a-InGaZnO<sub>4</sub> (cooling rate 3 K/ps), Ga atom (bonded to 4 O; 2.67 Å from the defect) at an O vacancy (charge +2; the missing O was bonded to 1 In, 1 Ga and 2 Zn; nearest metals Zn at 2.2 Å, In at 2.5 Å, Ga at 2.7 Å, Zn at 3.0 Å and In at 3.5 Å)
functional: r2SCAN
remark: such values missed their lab check; a learned potential made the glass; includes a lasting rearrangement of the glass
⁷¹Ga quadrupole coupling C_Q (eQV_zz/h): -26.2 MHz
quadrupolar asymmetry parameter η<sub>Q</sub>: 0.76